DFT results

## NiCoFe2 (space group P2/m), +2% uniaxial strain parallel to [010]
PBEsol results
maximum distance from Ni to its first-shell neighbors: 2.438 Å
average Poisson strain: -0.754 %

## TaNi3 (space group Pmmn), -2.4% uniaxial strain along [001]
PBEsol results
maximum distance from Ni to its first-shell neighbors: 2.609 Å
average Poisson strain: 0.785 %

## NiCo3Fe4 (space group Cmmm), -0.75% uniaxial strain parallel to [010]
PBE results
maximum distance from Ni to its first-shell neighbors: 2.893 Å
average Poisson strain: 0.319 %

## trinickel boride (space group Pnma), at 6 GPa
r²SCAN results
maximum distance from Ni to its first-shell neighbors: 2.016 Å
change in cell volume: -2.261 %

## orthorhombic nickel monosilicide (space group Pnma), at 1.5 GPa
PBEsol results
maximum distance from Ni to its first-shell neighbors: 2.645 Å
change in cell volume: -0.811 %

## Sn2NiCuAg4 (space group Pm), (001) in-plane biaxial strain of -3.6%
PBE results
maximum distance from Ni to its first-shell neighbors: 3.429 Å
lattice strain Δd/d_0 of the (001) planes: 6.914 %

## NiCo3Si8 (space group Cmmm), at 5 GPa
PBEsol results
maximum distance from Ni to its first-shell neighbors: 2.312 Å
change in cell volume: -2.466 %

## NiPtSi2 (space group Pmn21)
PBEsol results
maximum distance from Ni to its first-shell neighbors: 2.790 Å

## NiCo2Fe2 (space group C2/m), at 10 GPa
PBE results
maximum distance from Ni to its first-shell neighbors: 2.474 Å
change in cell volume: -4.636 %

## MnNiF4 (space group Cmmm), +0.75% biaxial strain in the (100) plane
PBEsol results
maximum distance from Ni to its first-shell neighbors: 2.036 Å
lattice strain Δd/d_0 of the (100) planes: -0.443 %

## Ni3CoHf2Si4 (space group C222), (100) in-plane biaxial strain of -1.5%
PBE results
maximum distance from Ni to its first-shell neighbors: 2.255 Å
lattice strain Δd/d_0 of the (100) planes: 1.381 %

## Ni7Pd (space group Pmmm), (001) in-plane biaxial strain of -0.75%
PBE results
maximum distance from Ni to its first-shell neighbors: 2.894 Å
lattice strain Δd/d_0 of the (001) planes: 0.703 %